First-principles data

When Sn(OtBu)4 adsorbed on hydroxylated α-Al2O3(0001), with 15.3 bridging OH per nm² (coverage 0.73 per nm², intact) is calculated with r2SCAN+rVV10, the shortest non-bonded adsorbate C to surface H distance is 2.39 Å and the largest Δd(Sn-O) on adsorption is 0.010 Å.

When the palladium–vacancy pair (V_Cu–Pd_Cu) in fcc copper (at the global minimum of its migration energy profile) is calculated with RPBE (remark: a rival form or path lies close; the same calculation in PBEsol missed its lab check), the defect relaxation volume is -0.2 Å^3.

When C diffusion into the Al/Sc-terminated Al3Sc(111) surface (C coverage 1.1 × 10¹⁴ cm⁻², on-surface → subsurface (to 2.15 Å depth), lowest-energy site for each) is calculated with BEEF-vdW on rescaled rev-vdW-DF2 geometries (remark: not checked against measurements), the overall ΔE‡ (no ZPE correction) is 0.80 eV.

When HCOO* on Ni(111) is calculated with rev-vdW-DF2, the net atoms-in-molecules (AIM) charge of the adsorbate is -0.59 e, the ΔΦ_ads at an area of 0.85 nm² per adsorbate is -0.29 eV and the highest harmonic wavenumber of the adsorbate is 2951 1/cm.

When the reaction Se-Se + HF → Se-F + H-Se of one molecule with one Se-Se bond in amorphous-phase GeSe2 (at one 2.36 Å bond picked as typical, with the attacked Se bonded to 1 Se and 1 Ge, and the leaving Se to 1 Ge and 1 Se at an angle of 98° to the bond) is calculated with transition-state theory on r2SCAN+rVV10 (remark: not checked against measurements; a learned potential made the glass; the attacked bond doesn't fully break; a higher saddle may lie on the way; no tunnelling or back reaction), the log10(A/s⁻¹) at 900 °C (ZPE term included in A) is 12.1.

When the reaction cyclo[CCHCHCHCH]* → cyclo[CCCHCHCH]* + H* on Al-terminated Al3Ti(110) is calculated with optB88-vdW//rev-vdW-DF2 (remark: not checked against measurements), the energy change of the surface reaction, each species adsorbed on its own is -0.07 eV.

When an oxygen interstitial (O_i) in V (vanadium metal) (space group Im-3m, #229) (lowest-energy site, O coordinated by 6 V, O from H2O with H2 released) is calculated with RPBE on rescaled r2SCAN geometries (remark: the same calculation in r2SCAN missed its lab check on heats of solution; run without spin, though r2SCAN would give the crystal moments), the solution energy without ZPE correction is -1.47 eV and the ΔE_sol (with r2SCAN ZPE correction) is -1.67 eV.

We ran LAK on r2SCAN geometries on an O atom (bonded to 2 In, 1 Ga and 1 Zn; 3.89 Å from the defect) at interstitial H (charge +1; as a hydroxyl; nearest metals In at 2.4 Å, In at 2.5 Å, In at 2.6 Å, Ga at 3.1 Å and In at 3.1 Å) in amorphous In-Ga-Zn oxide (In:Ga:Zn = 3:1:1) (remark: such values missed their lab check; a learned potential made the glass; the sign means little, as η is near 1) and found that its ¹⁷O QCC (C_Q) is -1.67 MHz.